Simulation summary

Ca3PClIBr (Pmmm)
functional: HSE06
remark: doubtful: the cell and its end members may not have kept one structure
mixing energy relative to Ca3PClBr2 and Ca3PClI2 in the P4/mmm structure: 3.944 meV per atom